Simulation summary

Q: What does r2SCAN+D4 give for hydrogen silsesquioxane (space group P321, trigonal)?
A: The theoretical band gap is 7.27 eV.

Task: estimate the DFT-r2SCAN result for W24Mo3TcGeAs (space group P4mm).
Answer: density 17.34 g/cm³, cohesive energy 7.37 eV/atom and states at Fermi level 0.413 per eV per atom

Q: What does DFT-r2SCAN give for magnesium boron nitride (space group P6₃/mmc, hexagonal)?
A: The energy of formation is -1.05 eV per atom.

Task: estimate the r2SCAN+rVV10 result for InAlP₂ (space group Pmc2₁, orthorhombic).
Answer: shear modulus 41 GPa and Young's modulus 104 GPa

Q: What does DFT-r2SCAN give for the (010) BeGeSi₂₉N₄₀ surface (space group P1, triclinic)?
A: The surface energy is 2.74 J/m².

Q: What does DFT-r2SCAN give for NaLiCaMo6Se8 (space group P1)?
A: The density is 5.86 g/cm³, the energy above competing phases is 26 meV/atom and the cohesive energy is 4.38 eV/atom.

Task: estimate the r2SCAN+D4 result for Sb₂TeSe₂ (space group Pnma, orthorhombic).
Answer: density 5.86 g/cm³ and energy above competing phases 24 meV/atom

Q: What does DFT-HSE06 give for GeTeO₄ (space group P2₁/m, monoclinic)?
A: The theoretical band gap is 4.79 eV.

Q: What does DFT-PBEsol give for KPtGa6 (space group P4/mmm)?
A: The density is 6.94 g/cm³ and the states at Fermi level is 0.30 per eV per atom.

Task: estimate the DFT-r2SCAN result for the (116) surface of Co2NbAl (space group I4/mmm).
Answer: surface energy 2.72 J/m²

Q: What does HSEsol give for La₂GaAlO₆ (space group R3̄, rhombohedral)?
A: The energy of formation is -3.23 eV per atom.

Q: What does r2SCAN+rVV10 give for the (211) calcium hexaboride surface (space group Pm3̄m, cubic)?
A: The surface energy is 2.54 J/m².